| Crystal | Space group | Functional | Heat of formation [eV/atom] | expt. |
|---|---|---|---|---|
| OsTiSi | Ima2 | DFT-r2SCAN | -0.84 | - |
| HoTe3 (holmium tritelluride) | Cmcm | r2SCAN+D3 | -1.06 | - |
| hexagonal zirconium(II) oxide | - | DFT-PBEsol | -2.79 | - |
| KBaVO4 | Pnma | DFT-r2SCAN | -2.88 | - |
| hexagonal trisodium antimonide | - | r2SCAN+rVV10 | -0.57 | formation enthalpy = -219.5 kJ/mol (298 K) |
| Sc6GeS4 | C2/m | DFT-r2SCAN | -1.72 | - |
| In3Zr10Sb3 | P-62m | r2SCAN+rVV10 | -0.63 | - |
| SiTe (silicon monotelluride) | R3m | r2SCAN+rVV10 | 0.24 | - |